Calculated properties

Q: What does transition-state theory on optB88-vdW//r2SCAN+rVV10 (no better than guessing on published processes) give for the initial uptake of tricarbonyl(trimethylenemethane)ruthenium after the inhibitor bis(dimethylamino)dimethylsilane (100 Pa; a layer with a one-molecule gap in each cell wherever it stays) on clean TiN(100) slab versus an a-Si3N4 slab with mixed termination (4.3 NH2 + 4.3 NH per nm²) (precursor at 10 Pa) (remark: r2SCAN+rVV10 missed its lab check on sticking probabilities; first steps on ideal surfaces, not a film's selectivity; one patch of a glass that a learned potential made; the limits are for a further step that takes 1 s or no time; the slab has a lower form; this approach missed its lab check on selectivity)?
A: The log₁₀ of uptake rate on TiN(100) over Si3N4 (lower limit, 350 °C) is -0.8 and the upper end of the estimated range of log10 of the TiN(100)-to-Si3N4 uptake rate ratio at 350 °C is 9.0.